Computed values

Within B1WC, CsFeF6 (space group R-3m) (on the lattice of CsOsF6) is found to have a theoretical band gap of 3.53 eV.
Within N12, Cd3Hg2S4Te (space group Imm2) (at 1 GPa) (remark: doubtful: the gap is so narrow that the bands may be crossed or inverted) is found to have a theoretical band gap of 0.10 eV.
In2TeS4 (space group No. 12) was studied in HSE06+D3, where its theoretical band gap equals 1.73 eV.
W2SnS3Se3 (space group No. 8) was studied in optB88-vdW, where its theoretical band gap equals 0.35 eV.
Within B1WC, Mg2SeS (space group P-4m2) (4 + 4 superlattice) is found to have a theoretical band gap of 3.73 eV.
Sc2InF7 (space group No. 65) was studied in DD-r2SCANH, where its theoretical band gap equals 6.52 eV.
CsLi2LaI6 (space group No. 146) was studied in LC-ωPBE, where its theoretical band gap equals 9.27 eV.
Experimentally, AlSb (F-43m) has a band gap of 1.58 eV (sphalerite, 300 K, indirect). Within LMBJ, zinc-blende AlSb is found to have a theoretical band gap of 1.73 eV.